Computed values

Q: What does DD-PBE0 on HSE06 geometries give for aluminum replacing silicon paired with a missing carbon atom in 4H-CSi (4H polytype, charge -2, spin 1/2, on the hexagonal site of Si and the quasi-cubic site of C, about Cs symmetry, nucleus: C with 4 Si at 1.85 to 1.91 Å, 3.73 Å from the atom with the most spin, mean of 2 alike)?
A: The isotropic ¹³C hyperfine coupling a is 2.55 MHz, the axial ¹³C hyperfine coupling b (A∥ = a + 2b) is 1.05 MHz and the net spin on the atom (in its Voronoi cell) is 0.009 electrons.